Simulation summary

ZrO2 (P42/nmc), Pd substituting for Zr, 1 in 16 by DFT-r2SCAN => substitution energy E_sub 10.93 eV
Sr2Ir3O8 (C2/m), N substituting for O (site 3 of 3), 1 in 16 by MACE-MPA-0 (machine-learned potential) => substitution energy E_sub 3.12 eV
Cd2SeTe (P3m1), S substituting for Te, 1 in 9 by DFT-r2SCAN => substitution energy E_sub -0.54 eV
Rb2Cu2TiS4 (P42/mcm), Zr substituting for Ti, 1 in 4 by DFT-r2SCAN => substitution energy E_sub 0.05 eV
Pd5Al6 (C2/m), Si substituting for Al (12-fold site), 1 in 30 by DFT-PBEsol => substitution energy E_sub 0.78 eV
hexagonal C2SSc4Se (P-6m2), nitrogen at the carbon position, 1 out of 8 by r2SCAN+SOC (remark: doubtful: it includes the strain energy of another functional's geometry) => substitution energy E_sub -2.44 eV
rhombohedral Ca2PtSi (R3m), aluminum at the platinum position, 1 out of 7 by DFT (LDA) (remark: doubtful: it includes the strain energy of another functional's geometry) => substitution energy E_sub 1.68 eV
trigonal Au2Cu4PdSn5 (P3m1), manganese at the copper position (site 1 of 4), 1 out of 12 by DFT-HSE06 (remark: doubtful) => substitution energy E_sub 0.19 eV
tetragonal AgCr4MnSe8 (I-4m2), antimony at the selenium position (next to 3 Cr and 1 Mn), 1 out of 16 by WC (remark: doubtful: it includes the strain energy of another functional's geometry) => substitution energy E_sub 1.74 eV
orthorhombic Cu2LaSb2 (Cmme), lead at the antimony position (5-fold site), 1 out of 12 by DFT-r2SCAN (remark: doubtful) => substitution energy E_sub 0.72 eV
monoclinic BaCaSe4Sr2 (P2/m), antimony at the selenium position (next to 2 Ba, 1 Ca and 3 Sr), 1 out of 16 by DFT-PBEsol => substitution energy E_sub 3.48 eV
monoclinic Hg2MgSTe2 (Cm), phosphorus at the tellurium position (next to 3 Hg and 1 Mg), 1 out of 12 by MACE-MPA-0 (machine-learned potential) => substitution energy E_sub 0.95 eV
HfSTe (P-3m1), Sb substituting for Te, 1 in 8 by HSE06+D3(BJ) (remark: doubtful) => substitution energy E_sub 1.53 eV
Ba2YHfO6 (Fm-3m), Mo substituting for Hf, 1 in 4 by r2SCAN+rVV10 (remark: doubtful: the cells may be in different spin or electronic states, so their differences needn't come from the stated change) => substitution energy E_sub -0.27 eV
triclinic CuO4W, ruthenium at the copper position, 1 out of 4 by DFT-r2SCAN (remark: not the ground state; doubtful: it includes the strain energy of another functional's geometry) => substitution energy E_sub 0.16 eV
tetragonal Ga2NbV2 (P4/mbm), iron at the vanadium position, 1 out of 12 by DFT-HSE06 (remark: doubtful: it includes the strain energy of another functional's geometry) => substitution energy E_sub 0.02 eV